First-principles data

With LAK on r²SCAN geometries, we obtain for a Ga atom (bonded to 4 O; 3.24 Å from the defect) at interstitial H (charge -1; as H on metal; nearest metals In at 1.7 Å, Zn at 3.0 Å, Ga at 3.2 Å, Zn at 3.4 Å and Zn at 3.5 Å) in amorphous InGaZnO4 quenched at 270 K/ps (remark: such values missed their lab check; a learned potential made the glass; usually not the lowest form at this charge) a C_Q (e²qQ/h) of ⁷¹Ga of 14.7 MHz.